Simulation summary

According to r2SCAN+rVV10, a shorted capacitor of polar (Pca21) Hf0.5Zr0.5O2 (111) between Ir(111) electrodes (6 cation planes thick, ordered alloy, fcc Ir strained to fit the film, abrupt single-domain model, polarization counted from cubic fluorite, polarized from bottom to top, with one O vacancy just above cation plane 4 from the bottom (by its place in the cubic fluorite), on a site that is threefold in the bulk, one per 45 Å², neutral cell) (remark: not checked against measurements; the defect may be spread over several sites) has a Bader electron transfer from the defect to the bottom electrode atoms of 0.81 and a Bader electron transfer from the defect to the top electrode atoms of 0.09.